First-principles data

We ran r2SCAN meta-GGA on an O atom (bonded to 3 Ga; to 4 Ga without the defect; 3.35 Å from the defect) at interstitial H (charge +1; as a hydroxyl; nearest metals Ga at 2.5 Å, Ga at 2.6 Å, Ga at 2.6 Å, Ga at 3.2 Å and Ga at 3.3 Å) in Ga2O3 with an amorphous structure (remark: such values missed their lab check; a learned potential made the glass) and found that its ¹⁷O C_Q is 3.37 MHz and its quadrupole asymmetry parameter η is 0.74.
We ran LAK on r2SCAN geometries on an O atom (bonded to 1 In and 2 Zn; 3.61 Å from the defect) at interstitial H (charge -1; as a hydroxyl; nearest metals In at 2.7 Å, In at 2.8 Å, Ga at 3.2 Å, In at 3.5 Å and Zn at 3.5 Å) in melt-quenched amorphous InGaZnO4 (quench rate 270 K/ps) (remark: such values missed their lab check; a learned potential made the glass; it may ionize in a larger cell; metals trap two of the electrons, and in HSE06 such forms are almost never as stable as charge +1) and found that its ¹⁷O C_Q is 4.06 MHz.